Calculated properties

K5AlO4 (space group Pbca), temperature: 300 by PBEsol -> lattice thermal conductivity along the most conductive direction at room temperature from the Boltzmann transport equation with PBEsol 0.87 W/(m K), average lattice thermal conductivity of the isotopically pure crystal at room temperature (BTE, PBEsol) 0.82 W/(m K), four-phonon scattering fraction for heat-carrying phonons at room temperature (BTE, PBEsol) 14.1 %, Λ50 (PBEsol phonon BTE, 300 K) 11.9 nm, κL along a at room temperature (PBEsol, phonon BTE) 0.80 W/(m K), lattice thermal conductivity along the b axis at room temperature from the Boltzmann transport equation with PBEsol 0.87 W/(m K)
SiPN3 (space group Cc) by HSE06 -> computed energy band gap 5.76 eV
Ba2SnSbO6(110) (space group P4/mmm) by r²SCAN+rVV10 -> specific surface energy 0.98 J/m²
LaSc3Te6 (space group C2/m) by HSE06 -> computed energy band gap 1.03 eV
Hf3Ti (space group P6_3/mmc) by r2SCAN -> r.m.s. velocity on the Fermi surface 4.04 10⁵ m/s, plasma frequency ωp along a 3.77 eV, Drude plasma frequency for E ∥ b 3.77 eV, c-axis plasma frequency 3.68 eV
Ag2ZnO2 (space group C2/c) by r²SCAN's bands fitted to HSE06's (with spin-orbit coupling) -> band gap used in the calculation (HSE06 with spin-orbit coupling) 1.37 eV
Mo5P4Te2 (space group R3m) by r²SCAN+D4 -> energy relative to competing phases 43 meV per atom, D(EF) 0.33 per eV per atom
InO (space group I4/mmm) by r2SCAN -> κL along a at room temperature (BTE, r2SCAN) 25.16 W/(m K), lattice thermal conductivity along the b axis at room temperature (BTE, r2SCAN) 25.16 W/(m K), lattice thermal conductivity along the c axis at room temperature (BTE, r2SCAN) 20.37 W/(m K), MFP below which phonons contribute 50% of κ_lat at room temperature (r²SCAN, BTE) 122.0 nm, direction-averaged phonon thermal conductivity of the isotopically pure crystal at room temperature from the Boltzmann transport equation with r2SCAN 23.59 W/(m K), Γ_4ph/Γ_total of heat-carrying phonons at room temperature (r2SCAN, BTE) 6.1 %
Sb4Te3 (space group R-3m) by r²SCAN+D4 -> mass per unit volume 6.37 g/cc, energy relative to competing phases 2 meV per atom, D(EF) 0.04 per eV per atom
NaAl4W3Re4O27 (space group Pc) by r2SCAN -> modulus of rigidity 90 GPa, modulus of elasticity 223 GPa
CuPt-ordered Ga2AsP by HSE06 -> computed minimum direct energy gap 1.86 eV [experiment: GaP0.5As0.5 (alloy, F-43m): smallest direct gap = 2.04 eV (polycrystal, 1e+17 carriers per cm³, 300 K, electroreflectance)]
Ti2ReOs (space group Fm-3m) by r2SCAN -> 300 K resistivity of 8-nm-wide square nanowires calculated with the r²SCAN functional 18.0 uOhm cm
Mn4AsTe3 (space group P-43m) by r2SCAN -> net magnetic moment μ 0.00 Bohr magnetons per atom
MnNiAl2 (space group P4/mmm) by PBEsol, Reuss's bound at 300 K -> Reuss-averaged bulk modulus at room temperature (PBEsol) 147.6 GPa
HfSnO4 (space group Cmmm), temperature: 300, grain: 1000 by r2SCAN -> lattice thermal conductivity along the c axis at room temperature (BTE, r2SCAN) 46.34 W/(m K)
AgHgAl2SbTe3 (space group Pmm2) by HSE06 -> computed minimum direct energy gap 0.71 eV